First-principles data

## Au2Ga2Te3Se (space group C2), -3.6% biaxial strain in the (001) plane
SevenNet-l3i5 (machine-learned potential) results
cell volume per atom: 29.3 Å³ per atom

## ordered Cd0.5Mg0.5S (space group P4/mmm, No. 123)
r2SCAN results
min. optical phonon freq. at Γ (imag. as negative): 86.27 1/cm